crystal  symmetry  case  functional  formation energy [eV/atom]
CsLaZnTe3  Cmcm  -  HSEsol  -1.33
Zr2InN  P6_3/mmc  -  r2SCAN+rVV10  -1.27
Hf2Ti3Ga4  Cmcm  -  r2SCAN  -0.50
Ta2Se  P4/nmm  -  r2SCAN+rVV10  -0.54
1T-Nb2CS2  -  -  vdW-DF3-opt2  -1.00
InNb6Te8  P-6  -  r2SCAN  -0.51
KCaBr3  Cmcm  -  r2SCAN  -2.21
InGeSe3  R-3  -  r2SCAN+rVV10  -0.52
La2Ni2Si  Immm  -  r2SCAN  -0.53
Ba2Cu2HfSe5  C2/m  -  HSE06  -1.49
terbium monobromide (TbBr)  R-3m  without spin polarization  r2SCAN+D4  -1.39
Nb5W3  Cmmm  -  r2SCAN  -0.02
Ti16GeSi31  C2  -  r2SCAN  -0.52
TlSc24In7S48  R3  -  r2SCANh  -1.82
Ba3Bi4  Cmcm  -  r2SCAN+rVV10  -0.98
La16CoCu15Sb32  I-42m  -  r2SCAN+rVV10  -0.83
Ag2BiCuSe4  I-42m  -  r2SCAN+rVV10  -0.12
TaTc  Pm-3m  -  r2SCAN  -0.58
CaAl(HAsO4)(AsO4)·2H2O  P2_1  -  r2SCAN+rVV10  -1.78
Ba3As4  Fdd2  -  r2SCAN+rVV10  -1.21
CsScW2O8  P-3m1  -  r2SCAN  -2.71
Li16Tl15Zn16AuS32  P1  -  r2SCAN  -0.92
Y15MoAu16  Fm-3m  -  r2SCAN  -0.81
BiAlSe3  P2_1/c  -  HSE06+D3  -0.63
Mo  Im-3m  -  r2SCAN+rVV10  0.00
NaZr3Te6  P-3m1  -  r2SCAN+rVV10  -1.08
Mg6TiO8  Fm-3m  -  r2SCAN+rVV10  -3.08
LiTiVO4  P4_3  -  r2SCAN+U  -2.85
HgMoTe2  R3m  -  r2SCAN  -0.20
HfTaB2  Pmmn  -  r2SCAN  -0.81
NaSbP2S6  P2_1  -  r2SCAN+rVV10  -0.53
Ag16Cu8P8TeS31  P1  -  r2SCANh  -0.32